Calculated properties

r²SCAN+rVV10 run on a shorted capacitor of wurtzite Al0.67Sc0.33N (0001) between Pt(111) electrodes, 8 cation planes thick, ordered alloy with zigzag chains of the rarer cation, fcc Pt strained to fit the film, abrupt single-domain model, with 1 N removed and 1 O added for each outermost cation at its top interface (remark: not checked against measurements) finished: energy difference between the polarities (polarized up minus down) = 0.13 J/m², voltage on the top electrode that makes both polarities equally stable (to first order) = -0.06 V
DD-r²SCAN run on HZO (HfZrO4) [Pc], pair made of aluminum incorporated on the zirconium sublattice and a hydrogen interstitial defect, net spin moment: 1 μB for charge -1, 0 μB for charge -2, metastable defect configuration for charge -2 (remark: one charge is never the lowest (negative U); the host also self-traps holes; such values missed their lab check) finished: vertical emission energy if radiative (hole capture at charge -2) = 4.99 eV
PBEsol on r²SCAN geometries run on AlMo3 [Pm-3n], antimony incorporated on the molybdenum sublattice, chemical-potential range limited by precipitation of the pure elements or by vacancies forming spontaneously, without other compounds as competing phases (remark: not checked against measurements) finished: solution energy (Mo-rich, Sb from bulk Sb) = 2.39 eV, solution energy (Al-rich, Sb from bulk Sb) = 2.07 eV
PBEsol run on Be/Sn co-doped zinc-blende AlN (4.17% Be and 4.17% Sn, as fractions of cation sites), fully relaxed, single Al44Be2Sn2N48 SQS (remark: not checked against measurements) finished: lattice constant a = 4.385 Å